| formula | space group | system | method | remark | surface energy [J/m²] |
|---|---|---|---|---|---|
| 2-MnP4 | P-1 | (010) surface, 16.1 Å film | MACE-MPA-0 (machine-learned potential) | - | 0.76 |
| NbP | I41md | (110) surface, 7.0 Å film | rSCAN | doubtful: it includes the strain energy of another functional's geometry | 2.29 |
| (010)-oriented PtRu2 surface | Immm, No. 71 | 7.6 Å thick layer | GGA-PBE | - | 2.81 |
| C54 TiGe2 | Fddd | (100) surface, 7.6 Å film | PET-OMat-S (machine-learned potential) | - | 1.46 |
| (100)-oriented NiFe4 surface | C2/m, No. 12 | 17.5 Å thick layer | MACE-MPA-0 (machine-learned potential) | - | 2.75 |
| (100)-oriented BaClBr surface | P4/nmm, No. 129 | 7.4 Å thick layer | SCAN | doubtful: it includes the strain energy of another functional's geometry | 0.31 |
| Hf2Au | I4/mmm | (110) surface, 4.5 Å film | PET-MAD-S 1.6 (machine-learned potential) | - | 1.96 |
| (100)-oriented tetragonal HfO2 surface | - | 7.2 Å thick layer | MACE-MPA-0 (machine-learned potential) | - | 0.97 |